HSE06 hybrid DFT predicts that the V_Zn× defect in ZnMg₅ [R32, #155] (48-atom supercell) (remark: doubtful) has an electronic DOS in a window of about ±0.4 eV centered on the Fermi energy of 0.290 states/eV per atom.